DFT results

Calculations on AgSn3 (space group P4/mmm) with HSE06 hybrid DFT yield a ΔH_f of 0.14 eV/atom.
Calculations on InBNP (space group R3m) with r2SCAN meta-GGA (remark: without LO-TO splitting) yield a highest Γ-point phonon frequency of 946 cm-1.
Calculations on marcasite-type RuN2 with DFT (PBEsol) yield a DOS within ~0.2 eV of E_F of 0.379 states/eV per atom.
With DFT (PBEsol), we obtain for Na4LiInO4 (space group C2) a K_0 of 53 GPa.